First-principles data

## Co2IrPd5Pt2 [P4/mmm], interstitial H
r²SCAN results
binding energy of a single interstitial H atom: 0.02 eV
effective volume of one added hydrogen atom: 3.5 Å3
change in total magnetic moment of the cell on adding one H atom: -1.06 μ_B
net magnetic moment reduction caused by one added H atom: 1.06 μ_B

## NbCoSi [P-62m]
r²SCAN results
site magnetic moment (max.): 0.96 μ_B
μ0M: 0.00 T
absolute spin polarisation at the Fermi level: 0.00 %
magnetic energy difference ΔE = E_other − EFM (lowest-energy other order): -18 meV per magnetic atom